DFT results

(001) Ba4 In1 O1 surface in I4₁/a, film 4.5 angstroms in thickness
functional: r²SCAN
mean distance to the nearest neighbour: 2.707 Å
distance between the film's outermost nuclei: 2.635 Å
shortest distance between two atoms: 2.559 Å

(112̄0) C1 F1 Fr1 O3 Pb1 surface in P6̄m2, film 8.1 angstroms in thickness
functional: HSE
mean distance to the nearest neighbour: 1.880 Å
distance between the film's outermost nuclei: 7.668 Å
shortest distance between two atoms: 1.265 Å

(110) Al2 Mo1 Ru3 surface in P4/mmm, film 8.4 angstroms in thickness
functional: r²SCAN
mean distance to the nearest neighbour: 2.551 Å
distance between the film's outermost nuclei: 6.596 Å
shortest distance between two atoms: 2.461 Å

TiNb2Ga2, (100) film, about 14 Å thick (on the ordered crystal's own axes), with Ge for the outermost Ga
functional: GGA-PBEsol
mean distance to the nearest neighbour: 2.573 Å
height between the outermost atoms: 12.23 Å
distance from a replaced site to the nearest atom of the rest of the film: 2.527 Å

(100) Ag2 Ba1 Sn2 surface in I4/mmm, film 9.6 angstroms in thickness
functional: r²SCAN
mean distance to the nearest neighbour: 2.927 Å
distance between the film's outermost nuclei: 7.828 Å
shortest distance between two atoms: 2.776 Å

MnBr₂ (manganese dibromide) in P6₃mc, ultrathin sheet, 3-layer-thick film
functional: rev-vdW-DF2
mean distance to the nearest neighbour: 2.683 Å
height between the outermost atoms: 15.58 Å
mean spacing of the layers: 6.270 Å

(100) Sb1 Y2 surface in P4/nmm, film 4.4 angstroms in thickness
functional: r²SCAN
mean distance to the nearest neighbour: 3.096 Å
distance between the film's outermost nuclei: 2.550 Å
shortest distance between two atoms: 3.035 Å

Ca2Mg4Zn, (0001) film, about 15 Å thick (on the ordered crystal's own axes), with Li for the outermost Mg
functional: GGA-PBEsol
mean distance to the nearest neighbour: 2.944 Å
height between the outermost atoms: 13.50 Å
distance from a replaced site to the nearest atom of the rest of the film: 3.082 Å

(110) Al1 Co2 Mo1 surface in P4/mmm, film 9.5 angstroms in thickness
functional: r²SCAN
mean distance to the nearest neighbour: 2.439 Å
distance between the film's outermost nuclei: 8.024 Å
shortest distance between two atoms: 2.360 Å

Co (cobalt metal) in P6/mmm, (101̄1) facet, film 9.8 angstroms in thickness
functional: GGA-PBEsol
mean distance to the nearest neighbour: 2.310 Å
distance between the film's outermost nuclei: 8.111 Å
shortest distance between two atoms: 2.265 Å

(101) Cu1 Rh5 surface in P4/mmm, film 5.2 angstroms in thickness
functional: r²SCAN
mean distance to the nearest neighbour: 2.547 Å
distance between the film's outermost nuclei: 4.162 Å
shortest distance between two atoms: 2.517 Å

(112̄0) C1 Ti1 V1 surface in R3m, film 6.0 angstroms in thickness
functional: r²SCAN
mean distance to the nearest neighbour: 1.999 Å
distance between the film's outermost nuclei: 4.526 Å
shortest distance between two atoms: 1.936 Å

(111) Al2 C1 Ti6 surface in Fm3̄m, film 9.4 angstroms in thickness
functional: GGA-PBEsol
mean distance to the nearest neighbour: 2.239 Å
distance between the film's outermost nuclei: 7.209 Å
shortest distance between two atoms: 2.040 Å

(010) Al2 As2 In1 N1 surface in Cm, film 7.5 angstroms in thickness
functional: r²SCAN
mean distance to the nearest neighbour: 2.100 Å
distance between the film's outermost nuclei: 6.584 Å
shortest distance between two atoms: 1.785 Å

(100) Cr1 V5 surface in Cmmm, film 6.2 angstroms in thickness
functional: r²SCAN
mean distance to the nearest neighbour: 2.468 Å
distance between the film's outermost nuclei: 4.006 Å
shortest distance between two atoms: 2.413 Å

(010) Al5 Cu2 Ir2 Ni1 surface in Amm2, film 8.3 angstroms in thickness
functional: r²SCAN
mean distance to the nearest neighbour: 2.499 Å
distance between the film's outermost nuclei: 6.595 Å
shortest distance between two atoms: 2.423 Å

WMo2S6 in Cm, sheet, 4 layers
functional: r²SCAN+D3(BJ)
mean distance to the nearest neighbour: 2.400 Å
height between the outermost atoms: 21.57 Å
mean spacing of the layers: 6.154 Å

SrZnIn2Sn in I4mm, (100) surface, 4.7 Å film
functional: r²SCAN
mean distance to the nearest neighbour: 2.946 Å
distance between the film's outermost nuclei: 2.814 Å
shortest distance between two atoms: 2.789 Å

(112̄0) Co4 Rh3 surface in R3m, film 5.2 angstroms in thickness
functional: GGA-PBEsol
mean distance to the nearest neighbour: 2.400 Å
distance between the film's outermost nuclei: 3.869 Å
shortest distance between two atoms: 2.300 Å

(101̄0) Pt2 Sn1 Y1 surface in P6₃/mmc, film 7.8 angstroms in thickness
functional: r²SCAN
mean distance to the nearest neighbour: 2.719 Å
distance between the film's outermost nuclei: 6.132 Å
shortest distance between two atoms: 2.636 Å

(101̄1) Al1 Co2 Cu2 surface in R3̄m, film 4.4 angstroms in thickness
functional: GGA-PBEsol
mean distance to the nearest neighbour: 2.368 Å
distance between the film's outermost nuclei: 3.614 Å
shortest distance between two atoms: 2.296 Å

Au5Sn in R32, (10-10) surface, 7.4 Å film
functional: GGA-PBEsol
mean distance to the nearest neighbour: 2.743 Å
distance between the film's outermost nuclei: 6.401 Å
shortest distance between two atoms: 2.629 Å

Sc2CrF8 in C2/m, (110) surface, 10.2 Å film
functional: HSE
mean distance to the nearest neighbour: 1.976 Å
distance between the film's outermost nuclei: 11.05 Å
shortest distance between two atoms: 1.816 Å

ordered Hf₀.₅Ti₀.₅S₀.₅Se₁.₅ in Pm, ultrathin sheet, layer count 1
functional: r²SCAN+D3(BJ)
mean distance to the nearest neighbour: 2.523 Å
height between the outermost atoms: 3.159 Å
lattice constant a: 3.629 Å
lattice constant b: 6.273 Å

(100) Nb5 Ta6 surface in C2/m, film 5.9 angstroms in thickness
functional: r²SCAN
mean distance to the nearest neighbour: 2.690 Å
distance between the film's outermost nuclei: 5.039 Å
shortest distance between two atoms: 2.604 Å

(010) Ga2 Ni1 Sc1 surface in Cmcm, film 18.9 angstroms in thickness
functional: r²SCAN
mean distance to the nearest neighbour: 2.494 Å
distance between the film's outermost nuclei: 17.12 Å
shortest distance between two atoms: 2.419 Å

(101̄0) ordered Mg₀.₅Zn₀.₅HfPt₂ surface in R3̄m, film 3.9 angstroms in thickness
functional: r²SCAN
mean distance to the nearest neighbour: 2.617 Å
distance between the film's outermost nuclei: 3.439 Å
shortest distance between two atoms: 2.474 Å

Sb₂O₃ (diantimony trioxide) in Pccn, (001) facet, film 10.8 angstroms in thickness
functional: r²SCAN
mean distance to the nearest neighbour: 1.997 Å
distance between the film's outermost nuclei: 10.29 Å
shortest distance between two atoms: 1.943 Å

Co1 Cu1 Pt2, slab cut parallel to the (110) plane, t ≈ 8 Å, outermost Co atoms replaced with Al
functional: GGA-PBEsol
mean distance to the nearest neighbour: 2.554 Å
height between the outermost atoms: 5.773 Å
distance from a replaced site to the nearest atom of the rest of the film: 2.540 Å

(010) Al5 Ba1 Pd2 surface in Immm, film 11.0 angstroms in thickness
functional: r²SCAN
mean distance to the nearest neighbour: 2.601 Å
distance between the film's outermost nuclei: 9.721 Å
shortest distance between two atoms: 2.350 Å

scheelite SrWO4 in I41/a, (101) surface, 9.8 Å film
functional: HSE
mean distance to the nearest neighbour: 1.891 Å
distance between the film's outermost nuclei: 8.703 Å
shortest distance between two atoms: 1.753 Å

(110) Ag1 Br4 Cs5 surface in I4/mmm, film 14.5 angstroms in thickness
functional: r²SCAN
mean distance to the nearest neighbour: 3.634 Å
distance between the film's outermost nuclei: 11.47 Å
shortest distance between two atoms: 3.615 Å